DFT results

Formula & Symmetry & Case & Theory & Remark & Calculated energy gap [eV] \\
\hline
Pb$_8$S$_5$Se$_3$ & C2/m & C2/m configuration, 46% heteroatomic pairs & HSE06 & - & 0.9 \\
PdNiSn & P4/nmm & - & PBEsol+SOC & - & 0.0 \\
BaSCl & C2/m & - & sX-LDA & - & 2.8 \\
orthorhombic La₂YMn₄Sn₄ & Immm & at 6 GPa & HISS & not the ground state & 0.0 \\
Mg$_4$Ir$_4$Ga$_2$SiGe & I4mm & - & r²SCAN+SOC & - & 0.0 \\
K2AuI3Br2 & P-1 & - & HSE06 & - & 0.7 \\
Au$_4$Co$_3$IrTe$_8$ & R-3m & - & HSE06 & doubtful & 0.2 \\
Cd2HgBeTe4 & Cm & - & HSE06 & - & 1.4 \\
LaIr$_3$B & Pm-3m & - & LDA & - & 0.0 \\
K$_2$ScInO$_4$ & P-6m2 & +2% biaxial (0001) strain at constant perpendicular cell length & HSE06 & - & 3.7 \\
CSe$_2$ & P4$_2$/mnm & - & HSE06+D3(BJ) & - & 2.9 \\
Mn$_5$Ir$_4$ & I4/mmm & under 12 GPa & LDA & not the ground state & 0.0 \\
V8CrMo3 & C2/m & +1.5% biaxial strain in the (100) plane & SCAN+rVV10 & - & 0.0 \\
WC$_2$ & R-3m & lattice fixed to that of WB$_2$ & HSE06 & - & 0.0 \\
SrBa$_2$YTe$_4$ & P2/m & lattice fixed to that of SrCa$_2$YTe$_4$ & r²SCAN & - & 0.0 \\
C$_5$H$_{10}$N$_2$Te$_2$ & C2/c & under 6 GPa & TPSSh & - & 1.6 \\